Calculated properties

Task: estimate the r²SCAN+rVV10//rev-vdW-DF2 result for the elementary step MoO₂F₂* + * → MoOF₂* + O* on Mo(321) (remark: the same calculation in rev-vdW-DF2 missed its lab check; it probably has a faster way to split).
Answer: ETS − EIS, with the adsorbed reactant as initial state 0.42 eV and apparent activation energy relative to the gas-phase reactant -5.45 eV

Q: What does LAK on r²SCAN geometries give for an H atom (neighbours Zn at 1.80 Å (which has 3 O), Zn at 1.87 Å (4 O); nearest O at 2.13 and 2.31 Å) with the most spin in its sphere at an O vacancy holding two H (charge +1; as two H on metals; the missing O was bonded to 2 In and 2 Zn; nearest metals Zn at 2.0 Å, In at 2.0 Å, Zn at 2.2 Å, In at 2.9 Å and Ga at 3.0 Å) in amorphous InGaZnO_x (In/Ga/Zn molar ratio 1/1/4) (remark: a learned potential made the glass; the structure isn't a minimum in HSE06; this form is never the stable one in HSE06)?
A: The s-orbital spin population in the atom's PAW sphere is 0.187 electrons.

Task: estimate the DFT (r2SCAN) result for the 11 O atoms (those within 4 Å of the defect) at interstitial H (charge -1; as H on metal; nearest metals In at 1.9 Å, In at 2.0 Å, Zn at 2.5 Å, Ga at 2.7 Å and Zn at 3.1 Å) in amorphous InGaZnO_x (In/Ga/Zn molar ratio 2/2/1) (remark: not checked against measurements; a learned potential made the glass; usually not the lowest form at this charge; includes a lasting rearrangement of the glass; without the cell's charged background, about 0.2 eV higher per unit of positive charge).
Answer: average initial-state O 1s core-level binding energy shift relative to the same atoms in the defect-free structure 0.16 eV

Q: What does optB88-vdW//r²SCAN+rVV10 give for TiCl4 adsorbed on a full inhibitor layer of acetic acid (bound by AcOH → C2H3O2* + ½ H2; 7.6 per nm²), less one molecule per cell, on clean Ru(0001) surface (A = 1.57 nm² per cell) (remark: not checked against measurements)?
A: The adsorption energy of the intact molecule, negative when bound is -0.74 eV.

Q: What does r²SCAN+rVV10//rev-vdW-DF2 give for Al(CH3)Br adsorbed on Al-terminated γ-TiAl(110) (remark: the same calculation in rev-vdW-DF2 missed its lab check; the slab's lower magnetic state isn't used)?
A: The formation energy w.r.t. Al(s) + HBr(g) + CH₄(g) + H₂(g) is -1.88 eV.

Q: What does B2GP-PLYP-D3(BJ)//ωB97X-D3(BJ) give for the gas-phase dissociative electron attachment e⁻ + Sb(NH2)2 → Sb(NH2) + NH2⁻ (remark: not checked against measurements; a ground state's spin is unsure)?
A: The thermodynamic energy threshold E_thr at 0 K is 1.93 eV.

Q: What does r²SCAN+rVV10 give for layered Y-doped Pca2₁ ZrO₂, Y on 12.5% of cation sites filling adjacent cation planes ⊥ b in turn, with compensating vacancies on 3.12% of O sites (stress-free Zr₂₈Y₄O₆₂ cell, monodomain, 1 = long axis, 3 = polarization direction with fluorite as the nonpolar reference) (remark: not checked against measurements; the polar phase is strongly distorted)?
A: The piezoelectric modulus d31 is 1.2 pm/V, the piezoelectric modulus d32 is -2.9 pm/V, the piezoelectric modulus d15 is 1.3 pm/V and the piezoelectric modulus d24 is 13.3 pm/V.

Task: estimate the DFT (PBEsol) result for the 4-formula-unit SrTiO₃ perovskite supercell with 1 Hf substituted for Ti ((001)-oriented film, in-plane lattice parameters fixed to those of SrVO₃, space group P4) (remark: not checked against measurements; for one orientation of the dopants).
Answer: strain energy relative to the unstrained cell 87.8 meV per formula unit, mean of the two in-plane principal stresses (tension taken as positive) -8.8 GPa and misfit strain um (biaxial, um > 0 for tension) -3.33 %

Q: What does r²SCAN+rVV10 give for a Si dangling bond with three O back bonds near the interface of SiO₂ on 4H-SiC{0001} polar faces (4.6 Å into the amorphous SiO2 from interface 1, the Si face, (0001), of 4H-SiC against SiO2, total charge 0, reaction: Si• + HF → Si-F + H) (remark: one path at one site in one model; the released atom ends up bonded, not free; an end point may not be fully relaxed; more than one step, with one saddle converged; not checked against measurements)?
A: The Ea,rev is 4.13 eV.

Q: What does PBE0-D3(BJ) on r²SCAN+rVV10 geometries give for the reaction Si-N + HF → Si-F + H-N of one molecule with one Si-N bond in amorphous SiOCN (hydrogen content 11 at.%, cell composition Si₄₀O₄₀N₁₈C₁₀H₁₄) (one 1.73 Å Si-N bond singled out for a low TS, attacked Si center bearing 3 O and 1 N, outgoing N attached to 1 H and 2 Si with its other bonds 116° and 116° from the one that breaks) (remark: the glass is a bond-switching model; the highest of 2 saddles)?
A: The computed Γ-point band gap of the cell at the transition state is 6.08 eV.

Task: estimate the r²SCAN+rVV10 result for WCl₅ on an initially clean, non-crystalline InGaZnO₄ surface (not dissociated, surface concentration 0.86E14 cm-2) (remark: partly dissociated, with a bond stretched by over 18%; one small patch, and a learned potential made the glass; a bond of the surface opens).
Answer: shortest adsorbate–surface Cl–Zn distance 2.31 Å, shortest adsorbate–surface Cl–Ga distance 2.20 Å, shortest adsorbate–surface W–O distance 1.79 Å and maximum change in W–Cl bond length upon adsorption 0.430 Å

Task: estimate the PBEsol on r²SCAN geometries result for Si_Ti in a-TiN (site-averaged) (remark: not checked against measurements; a learned potential made the glass).
Answer: energy of substitution with Si and Ti chemical potentials taken from the bulk elements 2.52 eV

Q: What does ωB97X-D3(BJ) give for the transition state for gas-phase oxidative addition of HCl to IrH(CO)₃ to give IrH₂Cl(CO)₃ (on the singlet surface)?
A: The length of the breaking Cl–H bond is 1.53 Å, the breaking-bond Cl-H MBO is 0.52, the interatomic distance R(Ir-Cl) of the incipient bond is 2.54 Å, the Ir–Cl Mayer bond order (forming bond) is 0.41, the interatomic distance R(Ir-H) of the incipient bond is 1.75 Å and the Ir–H Mayer bond order (forming bond) is 0.38.

Task: estimate the PBE0-D3(BJ) result for the gas-phase reaction Ti(NH2)2(NMe2)2 → Ti(NH2)2(NMe2) + NMe2 (remark: not checked against measurements).
Answer: ΔH_diss(298 K) of the bond 303.0 kJ mol⁻¹ and entropy of reaction at 298 K and 1 bar 193 J/(mol K)

Q: What does transition-state theory on rev-vdW-DF2//r²SCAN+rVV10 (no better than guessing on published processes) give for the initial uptake of bis(cyclopentadienyl)dihydridomolybdenum after the inhibitor bis(dimethylamino)dimethylsilane (100 Pa; a layer with a one-molecule gap in each cell wherever it stays) on bare W(110) versus amorphous Si3N4 with 4.3 NH2 and 4.3 NH per nm² (precursor at 10 Pa) (remark: this method missed its lab check on sticking probabilities; first steps on ideal surfaces, not a film's selectivity; one patch of a glass that a learned potential made; the slab has a lower form; this approach missed its lab check on selectivity; uptake on W(110) may be too high)?
A: The log10 of the W(110)/Si₃N₄ uptake rate ratio at 150 °C is 21.3, the log10 of the W(110)/Si₃N₄ uptake rate ratio at 250 °C is 18.3 and the log10 of the W(110)/Si₃N₄ uptake rate ratio at 350 °C is 16.2.

Task: estimate the DFT-LDA result for Hf₀.₅Zr₀.₅O₂, polar orthorhombic Pca21 structure, O sublattice 1.56% vacant with no charge compensation (εxx = εyy = -2% referred to the polar phase's (001) plane, this phase's own lowest-energy orientation, one SQS realization, Hf₁₆Zr₁₆O₆₃) (remark: not checked against measurements).
Answer: ΔE vs. polar Pca21 film -22.6 meV per formula unit

Q: What does LAK give for CaBe₂Ge₂ [P4/nmm, tetragonal] (crystal structure from r2SCAN)?
A: The ρ₀λ product along a (constant mean free path approximation) is 15.3 ×10⁻¹⁶ Ω m², the ρλ along the c axis at constant λ is 112 ×10⁻¹⁶ Ω m² and the ρλ product (constant mean free path, from the direction-averaged conductivity) is 21.5 ×10⁻¹⁶ Ω m².

Q: What does r²SCAN + a Boltzmann size-effect model give for antifluorite Ir₂P ((001) single crystal, in-plane transport perpendicular to [110], fully diffuse surface scattering (p = 0)) (remark: not checked against measurements; its bulk resistivity comes from a calculation that missed its lab check; the lattice has imaginary phonons at 295 K in one or more functionals)?
A: The resistivity at 295 K for a film thickness of 5 nm is 10.8 μΩ cm, the resistivity at 295 K for a film thickness of 10 nm is 7.48 μΩ cm and the resistivity at 295 K for a film thickness of 20 nm is 5.62 μΩ cm.

Q: What does r²SCAN+rVV10//rev-vdW-DF2 give for SiCH₂CHCH₂_ad → CH₂CHCH₂_ad + Si_ad on Si-terminated CoSi₂ (111) (remark: the same calculation in rev-vdW-DF2 missed its lab check)?
A: The ETS − EIS, with the adsorbed reactant as initial state is 0.76 eV.

Task: estimate the DFT (r2SCAN) result for Cl impurity at the fcc-Cu Σ13(431)[1̄11] STGB (1 solute atom per 0.98 nm²) (remark: not checked against measurements).
Answer: energy change on moving the solute from a substitutional site in bulk Cu to its most stable site on either fracture surface -4.11 eV

Task: estimate the TASK on r²SCAN geometries result for P42/mnm SnO₂ with [F_O] = 1.7×10²¹ cm⁻³ (3.12% of O sites) (periodically repeated neutral dopants, lattice constants fixed at the undoped r2SCAN values, no SOC) (remark: the same calculation in HSE06 missed its lab check).
Answer: computed shift in band-gap energy when the undoped host is given as many electrons, balanced by a uniform positive background charge -0.030 eV, optical gap widening in a charged cell of the undoped host with as many extra electrons and a uniform positive background 1.717 eV, optical effective mass of the undoped host with the same number of electrons added in a jellium background 0.456 mₑ and unscreened plasma energy ħω_p of the undoped host at the same electron density in jellium 2.28 eV

Task: estimate the RPBE//r²SCAN+rVV10 result for the etch step (*Si)2(*SiF)Si• + PF5(g) → (*Si)2(*SiF)SiF + PF4(g) (the dangling bond taking F from PF5) on Si(100)-(2×1), with one F on each dimer atom (1.18 nm² cell) (remark: not checked against measurements; the path was followed in a higher electronic state).
Answer: binding energy of the reactant on the surface before reaction (negative if bound) 0.25 eV

Task: estimate the r²SCAN+rVV10 result for amorphous Y₂O₃ (remark: a learned potential made the glass).
Answer: ρm 5.17 g/cc

Task: estimate the r²SCAN on r²SCAN+rVV10 geometries result for the reaction Si-N + NH3 → Si-NH2 + H-N of one molecule with one Si-N bond in hydrogenated amorphous silicon carbonitride (a-SiCN:H, 21 at.% H, Si₄₆N₃₂C₂₆H₂₈ cell) (single site selected for low ETS, d(Si–N) = 1.84 Å, attacked Si bonded to 1 N + 3 C, leaving N to 3 Si, ∠Si–N–Si = 84° and 132° from this bond) (remark: the same calculation in r2SCAN+rVV10 missed its lab check on reaction energies; the glass is a bond-switching model; this glass's gap and easiest reactions may be those of defects).
Answer: energy of reaction from the separated gas molecule and glass, negative when energetically favored -0.69 eV

Q: What does RPBE give for Ir3Pd surface alloy on Ir(111), confined to the top layer (remark: the added element's arrangement is assumed)?
A: The electron work function is 5.23 eV.

Task: estimate the r²SCAN+rVV10 result for monoclinic P21/c HfO₂ doped with 12.5% Si on the cation sites (stress-free, Hf₂₈Si₄O₆₄ SQS supercell, one configuration) (remark: the monoclinic phase is strongly distorted).
Answer: mean net Bader charge of Si 3.31 e, mean net Bader charge of Hf 2.73 e and mean net Bader charge of O -1.40 e

Task: estimate the ωB97M-V/SMD//B3LYP-D4 with 12 explicit outer waters result for [Ce(C₂HO₄)(H₂O)₇]2+ in water (capped square antiprismatic, doublet, ligand bound by 2 carboxyl O, protonated at carboxyl O; ligand, in any protonation state: oxalate).
Answer: intrinsic atomic orbital charge summed over the explicit outer waters 0.52 e

Q: What does r²SCAN+rVV10 give for the reaction O-H* + MoCl5 → O-MoCl4* + HCl at a full inhibitor layer of 1,3-dimethylimidazol-2-ylidene (bound by IMe + H* → C5H9N2*; 0.7 per nm²) on OH-terminated amorphous SiO₂ (4.1 OH nm⁻²) (A = 1.45 nm² per cell) (remark: one patch of a glass that a learned potential made; the slab has a lower form)?
A: The q_Bader of the reacting O atom at the transition state is -1.39 e, the q_Bader of the reacting H atom at the transition state is 0.49 e, the q_Bader of the reacting Mo atom at the transition state is 2.18 e and the q_Bader of the reacting Cl atom at the transition state is -0.54 e.

Task: estimate the r²SCAN-D4//ωB97X-D3(BJ) result for the gas-phase dissociative ionization e⁻ + As(vinyl) → As⁺ + C2H3 + 2 e⁻ (remark: not checked against measurements; an atom's spin-orbit lowering may be too small).
Answer: thermodynamic energy threshold E_thr at 0 K 12.83 eV

Q: What does ωB97M-V//r²SCAN+rVV10 give for In(acac)3 adsorbed on bare bixbyite In2O3(111) (not dissociated, surface concentration 0.56E14 cm-2) (remark: not checked against measurements; partly dissociated, with a bond stretched by over 18%)?
A: The adsorption energy, defined as E(adsorbate/surface) − E(surface) − E(free adsorbate) is -3.51 eV.

Task: estimate the DFT (r2SCAN) result for SiGe (F-43m) with P on 1.56% of the Ge sites (3.7×10²⁰ cm⁻³) (ordered alloy, periodic array of neutral dopants, at the undoped r2SCAN lattice, no spin-orbit coupling) (remark: not checked against measurements).
Answer: Fermi energy EF above the conduction-band minimum (CBM) 0.141 eV

Task: estimate the rev-vdW-DF2 result for SiClI3 adsorbed on Si-terminated TiSi(210) (axes b < c < a) (remark: this method missed its lab check on binding energies; an adsorbate has partly split; some starts fell apart, so it may be short-lived).
Answer: harmonic-oscillator adsorption free energy at 10 Pa, 200 °C -1.04 eV, harmonic-oscillator adsorption free energy at 10 Pa, 300 °C -0.78 eV and harmonic-oscillator adsorption free energy at 10 Pa, 400 °C -0.53 eV